{"compound": "cubic BAs", "space_group": "No. 216", "system": "Li in an interstitial position (Li_i), defects of charge +1 at 1 × 10²⁰ cm⁻³, no scattering by free electrons or holes", "method": "r2SCAN + T-matrix and Boltzmann transport", "remark": "this method missed its lab check on dopants that give free carriers", "mode-averaged phonon-defect scattering rate at ν = 1.5 THz [ns⁻¹]": 0.030, "mode-averaged phonon-defect scattering rate at ν = 2 THz [ns⁻¹]": 0.10, "mode-averaged phonon-defect scattering rate at ν = 3 THz [ns⁻¹]": 0.69, "mode-averaged phonon-defect scattering rate at ν = 4 THz [ns⁻¹]": 4.5, "mode-averaged phonon-defect scattering rate at ν = 6 THz [ns⁻¹]": 33, "mode-averaged phonon-defect scattering rate at ν = 8 THz [ns⁻¹]": 34}
{"compound": "amorphous InGaZnO_x (In/Ga/Zn molar ratio 5/1/6)", "system": "O atom (bonded to 3 In and 1 Zn; 2.70 Å from the defect) at an O vacancy holding one H (charge -1; as H on metal; the missing O was bonded to 2 In and 2 Zn; nearest metals In at 1.6 Å, In at 1.9 Å, In at 2.5 Å, Zn at 2.5 Å and Zn at 2.8 Å)", "method": "HSE06 on r2SCAN geometries", "remark": "such values missed their lab check; a learned potential made the glass; it may ionize in a larger cell; metals trap two of the electrons, and in HSE06 such forms are almost never as stable as charge +1; includes a lasting rearrangement of the glass", "¹⁷O quadrupole coupling C_Q (eQV_zz/h) [MHz]": 3.43}
{"compound": "Σ5 (310)[001] symmetric tilt coincidence-site-lattice boundary in CsCl-type IrAl with Ti occupying the Al site", "system": "0.85 nm² per solute atom", "method": "PBEsol", "remark": "not checked against measurements", "E_seg at the most stable segregation site, relative to a substitutional site in bulk IrAl (negative if bound) [eV]": -0.52}
{"compound": "gaseous OsC8F6HN2O3 in the saturated vapor over solid Os2(C5HF6N2)2(CO)6 (C5HF6N2 has SMILES FC(F)(F)c1cc(C(F)(F)F)[n-]n1)", "system": "molecular crystal, space group P-421m, 2 formula units per primitive cell", "method": "PBE0-D4//rev-vdW-DF2", "remark": "the same calculation in rev-vdW-DF2 missed its lab check on differences between like compounds; melting and decomposition are ignored; this method overstates metal-organics' vapor pressures, on average over tenfold", "equilibrium mole fraction at the temperature corresponding to a vapor pressure of 1 mmHg": 1.5e-26}
{"compound": "one Zn atom on suspended single-layer h-BN with a double vacancy", "system": "adsorbed state, relaxed", "method": "r2SCAN+rVV10", "Bader effective charge of Zn, positive for electron loss [e]": 0.74, "Zn magnetic moment (Hirshfeld) [Bohr magnetons]": 0.00, "net spin moment [Bohr magnetons]": 0, "nearest-neighbour Zn–N distance [angstrom]": 1.85, "nearest-neighbour Zn–B distance [angstrom]": 2.09}
{"compound": "gaseous IrMe(CO)", "system": "name: carbonyl(methyl)iridium", "method": "binary-encounter-Bethe (BEB) theory on Hartree-Fock orbitals with an ωB97M-V threshold", "remark": "not checked against measurements; Hartree-Fock's electronic state may differ from DFT's", "k_ion (Maxwellian electrons, kBT = 2 eV) [m³/s]": 6.4e-16, "k_ion (Maxwellian electrons, kBT = 3 eV) [m³/s]": 3.9e-15, "k_ion (Maxwellian electrons, kBT = 5 eV) [m³/s]": 2.1e-14, "k_ion (Maxwellian electrons, kBT = 10 eV) [m³/s]": 9.4e-14}
{"compound": "α-quartz SiO2(0001) with 9.7 geminal silanols per nm²", "system": "etch step (*O)SiF3 + HCl(g) + H2O(g) → *OH + H2O(g) + SiClF3(g) (HCl breaking the last Si-O back bond, with H2O as the proton's relay; once the site has reacted with 1 HF), 1.44 nm² cell", "method": "rev-vdW-DF2//r2SCAN+rVV10", "remark": "not checked against measurements; a proton is already shared or passed in the adsorbed state", "co-adsorption energy of the two reactant molecules (negative if bound) [eV]": -0.97}
{"compound": "gas-phase ligand-exchange reaction MoO2Br2 + Al(CH3)3 → MoO2(CH3)Br + Al(CH3)2Br", "method": "r2SCAN-D4//ωB97X-D3(BJ)", "remark": "not checked against measurements; the saddle lies below the separated products", "H(TS) − H(separated reactants) at 298 K on the singlet (S = 0) surface [kJ mol⁻¹]": -45.8}
{"compound": "hafnon (HfSiO4)", "system": "vacancy–N complex (VO–NO), in the q = -1 charge state", "method": "r2SCAN", "remark": "such values missed their lab check, which had only other elements; the frozen core may make Hf's shifts 10 to 20% too large", "initial-state Hf 4f core-level binding energy shift relative to the pristine crystal for an atom 1.7 Å from the defect center [eV]": -0.64, "initial-state Hf 4f core-level binding energy shift relative to the pristine crystal for an atom 1.8 Å from the defect center [eV]": -1.06}
{"compound": "model 2 of the a-SiO2/a-InGaZnO4 interface with a nearby oxygen vacancy", "system": "5.7 Å into the a-SiO2 from interface 2", "method": "TASK", "remark": "one site in one model; the same calculation in HSE06 missed its lab check", "(+2/0) charge transition level above the a-InGaZnO4 VBM [eV]": 1.92}
{"compound": "one Cs atom on free-standing monolayer 1H-MoS2 with a vacancy of one Mo and three of its S neighbours (cut from the upper face)", "method": "r2SCAN+rVV10", "remark": "not checked against measurements", "Ea for penetration of the sheet from above, from the landing site [eV]": 5.28, "out-of-plane diffusion barrier across the sheet from the bottom side, from the landing site [eV]": 5.30}
{"compound": "Si vacancy near the interface of pseudomorphic Si0.75Ge0.25 on Si(001)", "system": "0.7 Å into Si0.75Ge0.25 from interface no. 1, site having 1 Ge and 3 Si atoms as bonding partners", "method": "r2SCAN", "remark": "one site in one model; the same calculation in HSE06 missed its lab check", "thermodynamic charge transition level ε(0/-1) referenced to the Si0.75Ge0.25 valence band maximum [eV]": 0.26, "thermodynamic charge transition level ε(-1/-2) referenced to the Si0.75Ge0.25 valence band maximum [eV]": 0.46}
{"compound": "perovskite-phase SrTiO3 with 1 indium and 1 tantalum co-substituted for titanium in every 4 formula units", "system": "space group P1, fully optimized lattice, most stable atomic arrangement found", "method": "r2SCAN+rVV10", "remark": "not checked against measurements", "mean bond distance around Sr [angstrom]": 2.722, "minimum bond length around Sr [angstrom]": 2.509, "ECoN(Sr)": 10.0, "largest strontium shift from the ideal position [angstrom]": 0.13, "mean bond distance around Ti [angstrom]": 1.950, "minimum bond length around Ti [angstrom]": 1.878}
{"compound": "Si", "system": "Zn in an interstitial position (Zn_i), μ_tot(q = +2) = 0 μB, μ_tot(q = +1) = 1 μB", "method": "HSE06", "remark": "such values missed their lab check", "Franck–Condon shift dFC in charge state +2, from the geometry of charge state +1 [eV]": 0.01, "Huang-Rhys parameter for charge state +2, from the relaxed geometry of charge state +1": 0.33, "ħΩ (charge +2, +2/+1 configuration coordinate) [meV]": 34, "Franck–Condon shift dFC in charge state +1, from the geometry of charge state +2 [eV]": 0.01, "Huang-Rhys parameter for charge state +1, from the relaxed geometry of charge state +2": 0.32, "ħΩ (charge +1, +2/+1 configuration coordinate) [meV]": 33}
{"compound": "(0001)-oriented wurtzite-phase ZnO, surface-hydroxylated to 5.6 bridging OH groups/nm²", "system": "C atom (in CH3; bonded to 3 H, and to Zn of the surface) of reacted InMe3 (split into C2H6In (on O) and CH3 (on Zn)), surface coverage 0.92 nm⁻²", "method": "PBEsol ΔSCF on r2SCAN+rVV10 geometries", "remark": "its lab check passed, but had no case like this; the slab has an unscreened polarization field; the slab's own field lowers the top's lines by roughly 0.2 eV against the substrate's; other products may be lower", "C 1s core ionization energy (relative to the vacuum level of the surface with no adsorbate, calibrated using one experimental peak) [eV]": 286.30}
{"compound": "TiCl4 adspecies on the Al termination of Al3Ti(110)", "method": "r2SCAN+rVV10//rev-vdW-DF2", "remark": "the same calculation in rev-vdW-DF2 missed its lab check on binding energies", "adsorption Gibbs free energy ΔG_ads(T, p) at T = 200 °C and p = 10 Pa, harmonic approximation [eV]": -1.12, "adsorption Gibbs free energy ΔG_ads(T, p) at T = 300 °C and p = 10 Pa, harmonic approximation [eV]": -0.85, "adsorption Gibbs free energy ΔG_ads(T, p) at T = 400 °C and p = 10 Pa, harmonic approximation [eV]": -0.59}
{"compound": "missing oxygen atom in amorphous Ga-Zn oxide with an Ga-to-Zn atomic ratio of 2:1", "system": "N = 168 atoms, sample 5, EF − E_CBM = 0, with respect to ½O2", "method": "r2SCAN", "remark": "a learned potential made the glass; not checked against measurements; a lower path may be missing", "combined formation (lowest) and long-range migration energy, E_f + Eb, in the +2 charge state [eV]": 4.46}
{"compound": "gas-phase ion-pair formation e⁻ + MoO(OEt) → MoO⁻ + OEt⁺ (rearranged) + e⁻", "method": "CCSD(T)//ωB97X-D3(BJ)", "remark": "not checked against measurements; some of this molecule's thresholds have a large triples correction; a ground state's spin is unsure", "thermochemical threshold at 0 K [eV]": 9.71}
{"compound": "Si0.5Ge0.5(100)-2×1 surface with one chlorine atom bonded to each end of every dimer", "system": "reaction Cl* + Si2H6 → H* + SiH2(SiH3)Cl, in-plane cell area 1.22 nm², pressure of the gas 10 Pa", "method": "transition-state theory on rev-vdW-DF2//r2SCAN+rVV10", "remark": "this method missed its lab check on sticking probabilities; a lower path may exist; a lower, reacted state exists; one random arrangement of the alloy", "log₁₀ of the net reaction rate per surface site (s⁻¹) at 150 °C, side reactions ignored": -13.3, "log₁₀ of the net reaction rate per surface site (s⁻¹) at 250 °C, side reactions ignored": -10.7, "log₁₀ of the net reaction rate per surface site (s⁻¹) at 350 °C, side reactions ignored": -8.8, "log₁₀ of the net reaction rate per surface site (s⁻¹) at 450 °C, side reactions ignored": -7.5}
{"compound": "amorphous InZnO_x (In/Zn = 1/2)", "system": "O atom (of those within 4 Å) whose 1s level changes most at an O vacancy holding one H (charge +1)", "method": "r2SCAN", "remark": "such values missed their lab check; a learned potential made the glass; some sites include a lasting rearrangement of the glass", "¹⁷O C_Q magnitude (mean of 6 sites) [MHz]": 4.08, "¹⁷O NMR quadrupolar coupling magnitude abs(C_Q), lowest of 6 sites [MHz]": 2.01, "highest absolute value of C_Q(¹⁷O) across 6 sites [MHz]": 5.63, "SD (1σ) of abs(C_Q) for ¹⁷O over 6 sites [MHz]": 1.65}
{"compound": "L12 VRh3", "method": "PBEsol + Boltzmann transport", "remark": "the same calculation in r2SCAN missed its lab check", "phonon contribution to the electrical resistivity at 295 K [μΩ-cm]": 10.2, "phonon contribution to the electrical resistivity at 373 K [μΩ-cm]": 13.1, "phonon contribution to the electrical resistivity at 673 K [μΩ-cm]": 24.2}
{"compound": "cubic Ge", "space_group": "No. 227", "system": "Ar interstitial at the (111) CTB, net charge 0, measured from its minimum-energy position in the bulk", "method": "HSE06 on r2SCAN geometries (VASP)", "remark": "not checked against measurements", "E_seg (0.0 Å from the fault midplane, coordinated by 6 Ge) [eV]": -1.421}
{"compound": "Ce-alloyed polar Pca2₁ Hf0.5Zr0.5O2 with Ce on 6.25% of cation sites", "system": "(111) growth plane, +3% biaxial strain, disorder represented by a single quasi-random Hf15Zr15Ce2O64 supercell", "method": "r2SCAN+rVV10", "mean qB(Ce) [e]": 2.42, "mean qB(Hf) [e]": 2.73, "mean qB(Zr) [e]": 2.69, "mean qB(O) [e]": -1.35}
{"compound": "monoclinic ZrO2", "space_group": "P21/c", "system": "Ru on Zr's site, net spin 2 μB at charge 0 and 1 μB at charge -1", "method": "r2SCAN", "remark": "the host also self-traps holes; such energies were too low in their lab check", "vertical PL energy, valence band hole captured by the defect at q = -1 [eV]": 1.51, "optical ionization energy (vertical) for hole detrapping from charge 0 [eV]": 3.00}
{"compound": "orthorhombic Si2N2O", "space_group": "No. 36", "system": "N vacancy (VN), μ_tot(q = 0) = 1 μB, μ_tot(q = -1) = 0 μB", "method": "HISS", "remark": "the same atoms are lower as another defect", "total mass-weighted distortion ΔQ (0/-1) [amu^½ Å]": 2.10, "max. atomic displacement, 0/-1 [angstrom]": 0.25}
{"compound": "the gas-phase reaction SiCl(CH3)3 + Si(NH2)4 → Si(CH3)3(NH2) + SiCl(NH2)3", "system": "second reactant: a molecular model of an amino group; surface modeled: silicon nitride", "method": "PBE0-D3(BJ)//ωB97X-D3(BJ)", "remark": "not checked against measurements", "enthalpy of the singlet transition state for step 2 of 2 relative to the separated reactants at 298 K [kJ mol⁻¹]": 65.1}
{"compound": "reaction Ru(EtCp)(dmpd)* + O* → Ru(dmpd)* + cyclo[C(CH2CH3)(O)CHCHCHCH]* on Ru(0001) precovered with 5.0 O per nm²", "system": "1.59 nm² cell, dmpd: 2,4-dimethylpentadienyl", "method": "harmonic transition-state theory on optB88-vdW//rev-vdW-DF2", "remark": "the same calculation in rev-vdW-DF2 missed its lab check on clean surfaces' barriers; a lower path, on which other bonds change too, may exist; DFT didn't follow the whole path; may be too fast, as any rise to the separated fragments isn't counted", "log10 of the forward rate constant in s⁻¹ at 200 °C, per site at unit coverages": -6.8, "log10 of the forward rate constant in s⁻¹ at 300 °C, per site at unit coverages": -3.3, "log10 of the forward rate constant in s⁻¹ at 400 °C, per site at unit coverages": -0.9}
{"compound": "a-InGaZnO4 (low density, 5.24 g/cc)", "system": "Zn atom (bonded to 5 O at 1.91 to 2.42 Å), defect-free, melt-quenched sample 2", "method": "r2SCAN", "remark": "such values missed their lab check; a learned potential made the glass", "⁶⁷Zn quadrupole coupling constant (C_Q) [MHz]": -30.7, "electric-field-gradient (EFG) asymmetry η": 0.14}
{"compound": "O-deficient antipolar orthorhombic (Pbca) ZrO2 with 1.56% of the O sites vacant, uncompensated", "system": "Zr32O63 cell at its equilibrium lattice parameters", "method": "PBEsol", "remark": "not checked against measurements", "shortest pseudocubic lattice parameter [angstrom]": 5.022, "bpc (apc ≤ bpc ≤ cpc) [angstrom]": 5.062, "largest pseudocubic lattice parameter [angstrom]": 5.248}
{"compound": "an isolated pair of neutral Nb and Ru atoms", "system": "lowest electronic state found", "method": "scalar-relativistic r2SCAN", "energy gap between the two lowest electronic configurations found at 1.3 Å [eV]": 0.12, "energy gap between the two lowest electronic configurations found at 1.4 Å [eV]": 0.13, "energy gap between the two lowest electronic configurations found at 1.8 Å [eV]": 0.70, "energy gap between the two lowest electronic configurations found at 2 Å [eV]": 0.84}
{"compound": "cleavage of fluorine from surface-bound SiHF2, with SiHF and F both staying adsorbed, on TaSi2(10-12) terminated by silicon", "method": "harmonic transition-state theory on optB88-vdW//rev-vdW-DF2", "remark": "the same calculation in rev-vdW-DF2 missed its lab check on barriers; the surface itself rearranges", "log10 of the forward rate coefficient in s⁻¹ at 200 °C": 10.2, "log10 of the forward rate coefficient in s⁻¹ at 300 °C": 10.6, "log10 of the forward rate coefficient in s⁻¹ at 400 °C": 10.9, "common logarithm of the rate constant of the back reaction in s⁻¹ per site, at 300 °C and unit coverages": 9.8}
{"compound": "reaction Ni(PF3)4(g) + 1/2 [AlCl3]2(g) + 3/2 H2(g) → NiAl(s) + 4 PF3(g) + 3 HCl(g)", "method": "ωB97M-V with measured sublimation enthalpies and rev-vdW-DF2's formation energy of the solid", "remark": "this method missed its lab check", "reaction enthalpy at 298 K [eV]": 3.53}